Simulation summary

At the RPBE ΔSCF on r2SCAN+rVV10 geometries level, a surface Co atom (bonded to 7 Si, and to O of the adsorbate; 0.5 Å below the adsorbate-free surface's top heavy atom) beside reacted CF3COOH (split into OH (on Co and Si) and C2F3O (on Co and Si)) on bare CoSi2(111), ending in a Si-Co-Si trilayer (coverage 0.91 per nm²) (remark: its lab check passed, but had no case like this; other products may be lower) shows a Co 2p3/2 chemical shift referenced to the substrate's own Co 2p3/2 line of -0.34 eV. At the PBEsol ΔSCF on r2SCAN+rVV10 geometries level, a surface Co atom (bonded to 9 Co, and to Cl of the adsorbate; level with the adsorbate-free surface's top heavy atom; one of 6 alike) beside reacted MoOCl4 (split into Cl2MoO (on Co) and 2 × Cl (on Co)) on clean Co(0001) (coverage 1.19 × 10¹⁴ cm⁻²) (remark: its lab check passed, but had no case like this; other products may be lower; about the mean of a spin-split line) shows a Co 2p3/2 chemical shift referenced to the substrate's own Co 2p3/2 line of -0.21 eV.